First-principles data

1. amorphous SiO2 with 4.1 OH per nm², bis(ethylcyclopentadienyl)ruthenium adsorbed on a full inhibitor layer of butyl(dimethylamino)dimethylsilane (bound by SiMe2(nBu)(NMe2) + H* → SiC6H15* + C2H7N; 2.1 per nm²), 1.45 nm² cell, gas at 10 Pa: transition-state theory on r2SCAN+rVV10 (remark: not checked against measurements; one patch of a glass that a learned potential made; the slab has a lower form; with estimated vibrations) log10 θ$_{eq}$ of the intact molecule at 250 °C, neglecting reactions -8.2
2. a-InGaZnO$_4$ at a low density of 4.75 g/cm³, O atom (bonded to 1 In, 1 Ga and 2 Zn at 1.90 to 2.17 Å), defect-free, melt-quenched sample 1: LAK on r2SCAN geometries (remark: such values missed their lab check; a learned potential made the glass) C_Q (e²qQ/h) of ¹⁷O 1.99 MHz